Computed values

Compound & Symmetry & Theory & Average partial charge on calcium by Bader partitioning [e] & Average partial charge on platinum by Bader partitioning [e] & Average partial charge on gold by Bader partitioning [e] \\
\hline
Ca$_{8}$Pt$_{3}$Au$_{2}$ & Cmmm, #65 & r2SCAN meta-GGA & 1.31 & -2.07 & -2.14 \\